First-principles data

Within GGA-PBEsol, Ba<sub>3</sub>GaN<sub>3</sub> [P6<sub>3</sub>/m] is found to have a lattice parameter a of 7.940 Å, a c lattice constant of 5.713 Å, a mass density of 5.577 g/cm^3, an average nearest-neighbour interatomic distance of 2.235 Å and a minimum atomic pair distance r<sub>min</sub> of 1.911 Å.